{"compound": "RuIr2", "space_group": "Cmcm, orthorhombic", "method": "MACE-MPA-0 (machine-learned potential)", "E_form [eV/atom]": 0.0}
{"compound": "Ba2PdH4", "space_group": "I4/mmm, tetragonal", "method": "LAK", "E_form [eV/atom]": -0.7}
{"compound": "kutnohorite CaMnC2O6", "method": "r²SCAN+rVV10", "E_form [eV/atom]": -2.1}
{"compound": "Nb3N", "space_group": "R-3c", "method": "PET-MAD-S 1.6 (machine-learned potential)", "E_form [eV/atom]": -0.7}